With HSE06-D3(BJ)//r2SCAN+rVV10, we obtain for the reaction Ta(NtBu)(NEt2)3 → Ta(NtBu)(NEt2)2* + NEt2* (dissociative adsorption) on bare α-Al2O3(0001) (1.37 nm² cell) (remark: r2SCAN+rVV10 missed its lab check on barriers) an E(TS) − E(adsorbed reactants) of 0.66 eV, a ΔE‡ relative to separated reactants of -3.87 eV and an Ea,rev of 0.10 eV.
With r2SCAN+rVV10, we obtain for Sn adatom at a close-packed W(110) step (remark: this method missed its lab check on metal adatoms; the slab's magnetism may be an artefact) an adatom adsorption energy at the lower step edge, referenced to the isolated atom (negative if bound) of -5.416 eV.
Calculations on the band of the rock of NH2 bonded to Al (mixed with the Al-N stretch of NH2 bonded to Al; 4 modes per cell) at the reacting site after the step N-H* + N-Hf(NH2)3* → (N)2Hf(NH2)2* + NH3 (earlier: HfCl4 binds at N-H and loses Cl as HCl, then NH3 replaces the grafted group's Cl with NH2, releasing HCl (three times)) on AlN(10-10), with one NH2 on each top Al and one H on each top N (0.9 nm² cell) with rev-vdW-DF2 (remark: the product may have lower forms) yield an ω_harm (intensity-weighted mean) of 705 cm-1.
With r2SCAN+rVV10, we obtain for a top Hf atom (originally bonded to 6 F) carrying 1 hfac (the surface has 1 F fewer) on (-111) HfF4 surface (1.78 nm² cell) an atoms-in-molecules (AIM) Bader charge of Hf of 2.88 e, a total Bader charge on the ligands of -0.64 e, an outward shift of the Hf atom of 0.05 Å, a shortest hafnium–surface bond length of 2.10 Å and a number of remaining Hf–surface bonds of 4.
Calculations on the recoil ejection of CuH from the surface of initially bare Cu(111), then modified (added H: 4.6 per nm²) (kick along the outward normal to the group CuH as a whole with ligands that it shared with its neighbours, which has 9 Cu-Cu, 1 Cu-H and 2 H-Cu bonds to the surface and whose Cu lies 0.91 Å below the highest atom, 0.66 nm² cell at 0 K) with r²SCAN yield an average Bader charge on the bonded Cu neighbours prior to recoil of 0.04 e and an average Bader charge on the bonded H neighbours prior to recoil of -0.26 e.
With r2SCAN molecular dynamics, we obtain for one impact of a neutral 25 eV Ar atom on bare monoclinic ZrO2(-111) (incident along the normal, aimed at a point 0.1 Å from the highest Zr atom, on a line that passes 1.71 Å from O at the top and 0.10 Å from Zr 0.9 Å below the top, slab at 0 K) (remark: not checked against measurements; one trajectory, not a mean) a number of the slab's bonds left broken between the atoms that remain, after relaxing of 0.00.
With HSE06 on r2SCAN geometries, we obtain for Mo hopping between interstitial positions in Ti3SiC2 (titanium silicon carbide) in P63/mmc, No. 194 (remark: not checked against measurements; a hybrid on so coarse a k-mesh is unreliable in a metal) a migration energy in the (001) plane of 0.64 eV.
Calculations on a surface Hf atom (bonded to 4 O, and to F of the adsorbate; 0.9 Å below the adsorbate-free surface's top heavy atom) beside intact adsorbed BF3 on clean m-HfO2(001) (coverage 0.95 per nm²) with HSE06 ΔSCF on r2SCAN+rVV10 geometries (remark: its lab check passed, but had no case like this; the surface is metastable, as it has a lower form; partly dissociated, with a bond stretched by over 18%; its calibration, in a metal, may not carry over; at best metastable, as a reacted form is lower; a bond of the surface opens; less sure for a transition metal in a compound) yield a Hf 4f7/2 core-level binding energy (CLBE, from the surface's pre-adsorption vacuum level, aligned to one measured peak) of 22.40 eV.
With RPBE on r2SCAN geometries, we obtain for vacancy-assisted Sb migration in Ta2N (ditantalum nitride) in P-31m, No. 162 (on Ta's site, paired with a vacancy of Ta, rich limits set by the pure elements or spontaneous vacancies, ignoring other compounds) (remark: the same calculation in r2SCAN missed its lab check; diffusion in real samples may be far faster) a diffusion activation energy at the equilibrium vacancy concentration under Ta-rich conditions of 4.96 eV and a diffusion activation energy at the equilibrium vacancy concentration under N-rich conditions of 3.79 eV.
With rev-vdW-DF2, we obtain for an ordered monolayer of the amine C6H7N (R-NH2 → RNH2*, R = phenyl) on bare (111)-oriented platinum surface (4.28 molecules per nm², 2 per cell) (remark: this kind of calculation missed its lab check; not every molecule is bonded to the surface) a ML thickness (top atom of uncoated substrate to top atom of film, leaving out H) of 5.7 Å.
With r2SCAN + transition-state theory, we obtain for O_i in a-In2O3 (mean over sites) (remark: a learned potential made the glass; not checked against measurements; it may sooner change its charge at most sites; a lower hop is often missed) a log10 of the lowest-barrier hop rate per second, charge 0, O-O bond passing to another pair of O, at 100 °C of 0.3, a log10 of the lowest-barrier hop rate per second, charge 0, O-O bond passing to another pair of O, at 250 °C of 3.9 and a log10 of the lowest-barrier hop rate per second, charge 0, O-O bond passing to another pair of O, at 400 °C of 5.9.
Calculations on one H2O molecule in amorphous La2Si2O7 (at one cell's bottleneck, in a ring of 3 La, 1 Si and 4 O atoms, centred 1.66 Å from the nearest atom of the undisturbed glass, closest contact H to O 1.40 Å) with rev-vdW-DF2 on r2SCAN+rVV10 geometries (remark: not checked against measurements; a learned potential made the glass; bonds of the glass change; for the intact gas, which may also react with the glass) yield a permeation barrier (highest point on the lowest-barrier path through the glass, relative to the free gas) of 0.89 eV.
Calculations on Li on Al's site in AlSb in F-43m with DD-RSH-CAM (remark: a further charge may be stable) yield a maximum stable charge state, q_max of 0.00 e and a lower end of the stable charge-state range of -2 e.
Calculations on O-covered Nb(110) at a coverage of 13.0 O atoms/nm², starting from the clean surface (0.92 nm² cell) with r2SCAN+rVV10 (remark: from a provisional projection) yield an average back-bond ICOHP to Nb before surface modification (bonds that stay intact, surface Nb that receives 1 added O) of -1.86 eV and a post-modification mean ICOHP of surviving Nb-Nb back bonds at surface Nb bonded to 1 added O of -1.66 eV.
With r2SCAN+rVV10, we obtain for Si substituting for Se in free-standing monolayer GaSe a most stable charge state for EF at midgap of 0.00 e.
Calculations on the reaction C3H8(g) → CH(CH3)2* + H* (dissociative adsorption; CH(CH3)2 goes to the In atom and H to the N atom) at two bonded surface atoms (bare In and bare N) on clean InN(11-20) (1.40 nm² cell) with r2SCAN+rVV10 (remark: the saddle covers only part of the step) yield a Bader charge of reacting N (TS) of -1.43 e, a Bader charge of reacting In (TS) of 1.41 e, a Bader charge of reacting C (TS) of -0.30 e and a Bader charge of reacting H (TS) of 0.35 e.
With ωB97M-V/SMD//B3LYP-D4, we obtain for the second transition state in the aqueous cleavage of the Ga-N bond of Ga(NH2)2(NH3)-NHGa(NH2)2(NH3) (a cluster model of GaN) by H2O2 (keeping its O-O bond) (3 further explicit waters, etchant at 1 mol/L, a path on which the metal first binds the new group; at this point: Ga-N breaks) a Ga-N Wiberg bond order (bond to the leaving group) of 0.11, an intrinsic atomic orbital (IAO) charge on the Ga center of 1.20 e and an IAO partial charge of the leaving nitrogen atom of -1.00 e.
Calculations on the reaction Nb-O + NH3 → Nb-NH2 + H-O of one molecule with one Nb-O bond in amorphous Nb2O5 (at one 1.86 Å bond picked for a low product, with the attacked Nb bonded to 5 O, and the leaving O to 2 Nb at an angle of 110° to the bond) with PBE0-D3(BJ) on r2SCAN+rVV10 geometries (remark: a learned potential made the glass; the attacked bond doesn't fully break) yield a calculated transition-state band gap at Γ of 4.82 eV and a calculated Eg (supercell, Γ, product state) of 4.80 eV.
Calculations on an O atom (in C2H6AlO; bonded to C and Al; accepting an H bond from O) of the adsorbed product of the step O-AlMe2* + N2O → O-AlMe(OMe)* + N2 (earlier: AlMe3 monomer binds at O-H and loses Me as CH4) on hydroxylated α-cristobalite SiO2(101) (single silanols, 4.9 OH/nm²) (coverage 0.61 per nm²) with PBEsol ΔSCF on r2SCAN+rVV10 geometries (remark: its lab check passed, but had no case like this; the product may have lower forms) yield an O 1s core-level binding energy (CLBE, from the surface's pre-adsorption vacuum level, aligned to one measured peak) of 537.30 eV and an O 1s CLS relative to the substrate component of -0.64 eV.
With RPBE, we obtain for ZrC (zirconium carbide) in Fm-3m, No. 225 (in tension along [111], other stresses relaxed) (remark: past the first instability in r2SCAN) a σ_true (tension, ε = 17.5%) of 53.7 GPa, a σ_true (tension, ε = 20%) of 58.4 GPa, a σ_true (tension, ε = 22.5%) of 62.3 GPa, a σ_true (tension, ε = 25%) of 65.6 GPa, a σ_true (tension, ε = 27.5%) of 68.1 GPa and a σ_true (tension, ε = 30%) of 70.0 GPa.
With harmonic transition-state theory on RPBE//rev-vdW-DF2, we obtain for H transfer from adsorbed SiH3CH3 to the surface, leaving adsorbed SiH2CH3, on Si-terminated C54-TiSi2(111) already bearing 1.7 C6H6 per square nanometer (1.82 nm² cell) (remark: any barrier to entering the layer is left out) a log10 of the probability of reaction per impinging gas molecule at 300 °C, provided the layer does not block it of -7.6.
Calculations on an O atom (bonded to 3 Ga; 2.60 Å from the defect) (the lower in coupling of 2 such) at an O vacancy with one H 2.4 Å away (charge -1; as H on metal; the missing O was bonded to 2 Ga and 1 Zn; the metals nearest to the vacant site are Ga at 1.5 Å, Zn at 1.7 Å, Ga at 2.1 Å, Ga at 2.6 Å and Ga at 2.9 Å) in amorphous Ga-Zn-O with Ga:Zn = 5:1 with HSE06 on r2SCAN geometries (remark: such values missed their lab check; a learned potential made the glass; metals trap two of the electrons) yield a ¹⁷O QCC (C_Q) of 6.28 MHz.
With RPBE//rev-vdW-DF2, we obtain for N2H4 adsorbed on Ir(211) precovered with 9.1 NH per nm² (1.09 nm² cell) (remark: the same calculation in rev-vdW-DF2 missed its lab check on clean surfaces) an energy of adsorption (negative = exothermic) of -0.19 eV and an adsorption energy penalty vs. the clean surface (positive = weaker binding) of 1.04 eV.
With PBEsol, we obtain for Mo diffusion along the (11-21)[1-100] symmetric tilt grain boundary in hcp Ru (remark: the same calculation in r2SCAN missed its lab check) a sum of migration energy along [1-100] and any defect formation energy of 3.48 eV, a sum of migration energy along [11-2-6] and any defect formation energy of 3.48 eV, an activation energy difference relative to bulk diffusion, along the easiest direction of -2.07 eV and an activation energy of the triple product sδD_gb minus that of bulk diffusion (easiest direction) of -2.25 eV.
Calculations on an O atom (bonded to 1 Ga and 2 Zn; 3.61 Å from the defect) at an O vacancy (charge 0; the missing O was bonded to 1 Ga and 3 Zn; nearest metals Ga at 1.4 Å, Zn at 1.7 Å, Zn at 2.0 Å, Zn at 2.3 Å and Zn at 3.4 Å) in amorphous Ga-Zn-O with Ga:Zn = 1:5 with r²SCAN (remark: such values missed their lab check; a learned potential made the glass) yield a ¹⁷O QCC (C_Q) of 5.04 MHz and an asymmetry ηQ of the quadrupole coupling tensor of 0.62.
With PBEsol, we obtain for a perovskite BaTiO3 supercell of 8 formula units with 1 Ba replaced by La and another 1 by Na (lowest arrangement found, stress-free, space group Cm, pseudocubic axes a ≤ b ≤ c) (remark: not checked against measurements; the cell is polar, so this may be a frozen ferroelectric's response; includes local shifts around the defects) a polarization P from ionic displacements and formal charges of 21.5 μC/cm².
With r2SCAN+rVV10, we obtain for an F atom (in F5Mo; bonded to Mo, and to Y of the surface) of reacted MoF6 (split into F5Mo (on O and Y) and F (on Y)) on pristine bixbyite-type Y2O3(111) (coverage 0.52 per nm²) (remark: other products may be lower) a bonded F–Mo distance of 1.94 Å, a F(adsorbate)-Y(surface) bond distance of 2.38 Å and a height above the topmost non-hydrogen atom of the adsorbate-free surface of 1.6 Å.
With ωB97M-V/SMD//B3LYP-D4, we obtain for the aqueous cleavage of the Ga-O bond of Ga(OH)2(H2O)-OZn(OH)(H2O)2 (a cluster model of an oxide of In, Ga, Zn or Sn, such as IGZO or ITO) by oxalic acid (3 further explicit waters, etchant at 1 mol/L, a path on which the metal first binds the new group) (remark: this method missed its lab check; includes the metal's uptake of water; the metal may hold too few waters; forms with a further bridge, which can be much lower, were left out) an Eel(reactant complex) − Eel(separated reactants) of -137.8 kJ mol⁻¹, an electronic energy of the second intermediate (bond intact, new non-water ligand on the metal) relative to separated reactants of -174.0 kJ mol⁻¹, an electronic energy of TS3 (Ga–O bond cleavage and H transfer) relative to separated reactants of -103.4 kJ mol⁻¹ and an electronic energy ΔE of the product complex referenced to the free reactants of -146.7 kJ mol⁻¹.
Calculations on Pt* on Si-terminated PtSi(011) (b < a < c) pre-covered with 10.1 Si nm⁻² (1.58 nm² cell) with RPBE//rev-vdW-DF2 (remark: the same calculation in rev-vdW-DF2 missed its lab check on clean surfaces; the surface itself rearranges) yield a ΔEf (reference: Pt(s)) of -1.16 eV and an adsorption energy penalty vs. the clean surface (positive = weaker binding) of -1.57 eV.
With HISS, we obtain for a defect complex of an O vacancy and 2 N substituted for 2 adjoining O in the vicinity of the a-SiO2–a-InGaZnO4 interface (structural model 2) (1.3 Å into the amorphous InGaZnO4 from interface 2) (remark: one site in one model; a metastable level in HSE06; the glass itself may hold the carrier; a nearby site is lower; a lower state of another sort isn't counted; the defect moves or rebonds away from this site; includes a wider rearrangement of the stack; the same calculation in HSE06 missed its lab check) a (+3/+2) charge transition level above the a-InGaZnO4 VBM of 2.97 eV.
With HSE06 on r2SCAN geometries, we obtain for an O atom (bonded to 2 In and 1 Ga; 3.30 Å from the defect) at an O vacancy (charge +2; the missing O was bonded to 1 In and 2 Ga; nearest metals Ga at 1.8 Å, In at 1.9 Å, Ga at 2.9 Å, Ga at 3.2 Å and In at 3.7 Å) in amorphous In-Ga oxide (In:Ga = 1:1) (remark: such values missed their lab check; a learned potential made the glass) a ¹⁷O QCC (C_Q) of 6.05 MHz.
Calculations on a shorted FeCAP made of (001)-oriented Pca21 Hf0.5Zr0.5O2 and (100)-oriented, oxygen-terminated RuO2 electrodes (8 cation planes thick, ordered alloy, rutile RuO2 strained to fit the film, abrupt single-domain model, polarization counted from cubic fluorite, with 1/2 O added for each outermost cation at its top interface, polarized away from the top interface) with RPBE on r2SCAN+rVV10 geometries (remark: the same calculation in HSE06 missed its lab check; sensitive to spin; the film became distorted at an interface) yield a conduction-band offset from the electrode Fermi level (P away from the interface) of 3.71 eV, an n-type SBH (polarization into the interface) of 1.98 eV, a hole barrier height for polarization directed away from the interface of 0.46 eV and a p-type SBH (polarization into the interface) of 2.19 eV.